First-principles data

| crystal | system | theory | remark | 2D stiffness coefficient C11 of a single layer [N/m] | 2D stiffness coefficient C12 of a single layer [N/m] |
|---|---|---|---|---|---|
| α-In2Se3/α-In2Se3 bilayer (top layer fourfold side down, bottom layer fourfold side up) undergoing interlayer translation from AcBbA BcCaB to AcBbA CaAbC | -4% equibiaxial strain, bottom-up stacking notation, uppercase anions | DFT (LDA) | not checked against measurements | 90.8 | 42.9 |